Simulation summary

formula	system	method	remark	lower bound on the base-10 logarithm of the uptake rate on W(110) relative to SiO2 at 150 °C	upper limit of the common logarithm of the uptake rate on W(110) divided by that on SiO2, 150 °C
bare tungsten(110) versus amorphous SiO2, OH coverage 4.1 nm⁻²	initial uptake of isopropoxodimethylaluminium after the inhibitor acetic acid (100 Pa; a full layer wherever it stays), under 10 Pa of precursor	transition-state theory on rev-vdW-DF2//r²SCAN+rVV10 (no better than guessing on published processes)	this method missed its lab check on sticking probabilities; first steps on ideal surfaces, not a film's selectivity; one patch of a glass that a learned potential made; the limits are for a further step that takes 1 s or no time; the reference surface relaxed to a lower form; the slab has a lower form; this approach missed its lab check on selectivity; uptake on SiO2 may be too low; uptake on W(110) is rough	-22.4	-12.0